Computed values

CaCuF₄ (space group I4/mcm, no. 140); r2SCAN+rVV10; mass per unit volume: 4.05 g/cm³; energy above the convex hull of competing phases: -14 meV per atom; E_coh: 4.74 eV/atom
MgCl2 (space group R-3m); GGA-PBE; mass per unit volume: 1.99 g/cm³; energy above the convex hull of competing phases: -1907 meV per atom; E_coh: 3.36 eV/atom; vs experimental value: MgCl2 (rhombohedral, R-3m): density = 2.32 g/cm³
LuHf₂Ru₃Si₃ (space group Ima2, no. 46); r2SCAN+rVV10; mass per unit volume: 10.81 g/cm³; energy above the convex hull of competing phases: -9 meV per atom; E_coh: 6.81 eV/atom; DOS at E_F: 0.32 per eV per atom
VO(PO₄) (space group P4/nmm, no. 129); r2SCAN+rVV10; mass per unit volume: 3.38 g/cm³; energy above the convex hull of competing phases: 21 meV per atom; E_coh: 5.70 eV/atom
Ca₂NF (space group I4₁/amd, no. 141); r2SCAN+rVV10; mass per unit volume: 3.12 g/cm³; energy above the convex hull of competing phases: -81 meV per atom; E_coh: 4.85 eV/atom
YIr2BeSi (space group I4mm); GGA-PBEsol; mass per unit volume: 11.03 g/cm³; DOS at E_F: 0.44 per eV per atom
PbCN₂ (space group P2₁/m, no. 11); r2SCAN+rVV10; mass per unit volume: 6.32 g/cm³; energy above the convex hull of competing phases: 65 meV per atom; E_coh: 5.06 eV/atom; vs experimental value: PbCN2 (Pnma): density = 6.6 g/cm³ (293 K)
chalcopyrite ZnSiP2 (space group I-42d); r²SCAN; mass per unit volume: 3.41 g/cm³; energy above the convex hull of competing phases: -156 meV per atom; E_coh: 3.63 eV/atom; vs experimental value: density = 3.39 g/cm³ (X-ray)
RaPbBr₄ (space group P4/mmm, no. 123); r2SCAN+rVV10; mass per unit volume: 5.74 g/cm³; energy above the convex hull of competing phases: 54 meV per atom; E_coh: 3.51 eV/atom
CuGaAl (space group P4/nmm); r²SCAN; mass per unit volume: 5.89 g/cm³; energy above the convex hull of competing phases: 51 meV per atom; E_coh: 3.56 eV/atom; DOS at E_F: 0.20 per eV per atom
CsScF4 (space group P4/mmm); r²SCAN; mass per unit volume: 3.76 g/cm³
BaZnPb₃ (space group Pm3̄m, no. 221); r²SCAN; mass per unit volume: 8.19 g/cm³; energy above the convex hull of competing phases: 250 meV per atom; E_coh: 2.56 eV/atom; DOS at E_F: 0.59 per eV per atom
YSiH (space group Cmcm); r²SCAN; mass per unit volume: 4.35 g/cm³; energy above the convex hull of competing phases: -42 meV per atom; E_coh: 4.49 eV/atom; DOS at E_F: 0.13 per eV per atom
Mg₂FeRuB₂ (space group F222, no. 22); r²SCAN; mass per unit volume: 5.05 g/cm³; energy above the convex hull of competing phases: 173 meV per atom; E_coh: 4.53 eV/atom; DOS at E_F: 0.23 per eV per atom
CuGaTe2 (space group C222); r2SCAN+rVV10; mass per unit volume: 5.99 g/cm³; energy above the convex hull of competing phases: -30 meV per atom; E_coh: 3.36 eV/atom; vs experimental value: CuGaTe2 (I-42d): cohesive energy = 3.239 eV per atom (heat of atomization); CuGaTe2 (chalcopyrite, I-42d): density = 5.99 g/cm³
RbAu(IO₃)₄ (space group C2, no. 5); r²SCAN; mass per unit volume: 5.34 g/cm³; E_coh: 2.86 eV/atom
CuAl₂SbSe₂ (space group Cmc2₁, no. 36); r²SCAN; mass per unit volume: 4.56 g/cm³; energy above the convex hull of competing phases: 98 meV per atom; E_coh: 3.65 eV/atom
TiMo (space group Fd3̄m, no. 227); r²SCAN; mass per unit volume: 7.45 g/cm³; energy above the convex hull of competing phases: 59 meV per atom; E_coh: 5.22 eV/atom; DOS at E_F: 1.29 per eV per atom
ordered K₀.₅Li₁.₅Se (space group P3̄m1, no. 164); r2SCAN+rVV10; mass per unit volume: 2.96 g/cm³; energy above the convex hull of competing phases: 38 meV per atom; E_coh: 3.24 eV/atom
BaPdBi (space group P213); r2SCAN+rVV10; mass per unit volume: 7.92 g/cm³; energy above the convex hull of competing phases: 64 meV per atom; E_coh: 3.85 eV/atom; DOS at E_F: 0.21 per eV per atom
LaYB4C4 (space group P4/m); r²SCAN; mass per unit volume: 4.84 g/cm³; energy above the convex hull of competing phases: 19 meV per atom; E_coh: 6.82 eV/atom; DOS at E_F: 0.18 per eV per atom
Nb5W (space group P4/mmm); r²SCAN; mass per unit volume: 10.21 g/cm³; energy above the convex hull of competing phases: 7 meV per atom; E_coh: 6.70 eV/atom; DOS at E_F: 1.17 per eV per atom
langasite-type La₃Ga₅SnO₁₄; r²SCAN; mass per unit volume: 6.00 g/cm³; energy above the convex hull of competing phases: -3 meV per atom; E_coh: 5.65 eV/atom
Ag₂Se (space group I4₁/amd, no. 141); HSE; mass per unit volume: 7.05 g/cm³; vs experimental value: Ag2Se (orthorhombic, P212121): density = 8.2 g/cm³